Computed values

According to BEEF-vdW, Ca₂Nb₄Ir₃Pt [No. 38] (remark: doubtful: the cell and its end members may not have kept one structure) has a CaNb₂Ir₂–CaNb₂Pt₂ mixing energy (I4/mmm endmembers as reference) of 3.902 meV/atom.

According to MACE-MPA-0 (machine-learned potential), Fe₂Pt₂Ni₇ [No. 12] has an E_f of -0.1 eV atom⁻¹.

According to LDA, Hf substituting for Y in a sheet of YI3 (1 in 8) has a conduction band minimum below the vacuum level of 4.1 eV.

At the PBEsol level, zinc-blende AlP [F-43m] shows a cell volume per atom of 20 Å^3/atom.

According to r2SCAN+D3(BJ), a Zr dopant on a Hf site (site 1 of 3) in Hf₅C₄N [No. 12] (1-in-15 replacement) has an energy of substitution of 0.1 eV.

At the r2SCANh level, K₂ThSnSe₄ [No. 10] shows a calculated maximum bandgap in the neighbourhood of the Fermi energy of 1.973 eV and a calculated HOMO-LUMO energy gap ΔEHL of 1.973 eV.

At the PBEsol level, Co substituting for Ir (site 1 of 2) in Hf2MnFeIr2Al2 [P-4m2] (1 in 8) shows an energy of substitution of 1.1 eV.

According to PET-OMAD-S (machine-learned potential), Ti₆SnSb₂ [No. 189] (remark: without LO-TO splitting) has a top zone-centre optical mode of 311 1/cm.